DFT results

Calculations on the (001) surface of Co in Fm-3m (12.1 Å film) with revPBE yield a DOS near EF (about ±0.2 eV) of 1.091 states/eV per atom, a spin polarization near the Fermi level of -74.38 % and a largest single-site spin moment (m_max) of 1.842 Bohr magnetons.

With r²SCAN+SOC, we obtain for the (10-10) surface of TaNbC2 in P-3m1 (10.8 Å film) a DOS near EF (about ±0.2 eV) of 0.403 states/eV per atom.

Calculations on a molybdenum(311) slab (4.7 Å slab) with DFT (PBEsol) yield a DOS near EF (about ±0.2 eV) of 1.240 states/eV per atom.

With DFT (PBEsol), we obtain for the (110) surface of FeCo2Ni in P4/mmm (5.2 Å film) a DOS near EF (about ±0.2 eV) of 1.380 states/eV per atom, a spin polarization near the Fermi level of -76.59 % and a largest single-site spin moment (m_max) of 2.856 Bohr magnetons.

Calculations on YNi2Si2 in I4/mmm with DFT (PBE) yield a DOS near EF (about ±0.2 eV) of 0.629 states/eV per atom.

Calculations on an ordered Hf0.25Ti0.75N(010) slab in C2/m (6.1 Å slab) with DFT (PBEsol) yield a DOS near EF (about ±0.2 eV) of 0.475 states/eV per atom.

Calculations on an ordered TiSi0.5Ge0.5(010) slab in P21/m (9.1 Å slab) with DFT (PBEsol) yield a DOS near EF (about ±0.2 eV) of 0.542 states/eV per atom.

With WC, we obtain for a titanium(III) nitride(001) slab (8.4 Å slab) a DOS near EF (about ±0.2 eV) of 0.545 states/eV per atom.

With DFT (PBE), we obtain for the (10-10) surface of Ta2V3Si in P63/mmc (12.8 Å film) a DOS near EF (about ±0.2 eV) of 1.144 states/eV per atom.

Calculations on an ordered Hf0.5Ti0.5GeSi(100) slab in C2 (8.7 Å slab) with revPBE yield a DOS near EF (about ±0.2 eV) of 0.479 states/eV per atom.

Calculations on a two-dimensional structure of InPN2 in P3m1 (3 ML) with PBE+D3(BJ) yield a DOS near EF (about ±0.2 eV) of 0.214 states/eV per atom.

With revPBE, we obtain for the (100) surface of Ni2GeSi in P21 (4.7 Å film) a DOS near EF (about ±0.2 eV) of 0.409 states/eV per atom.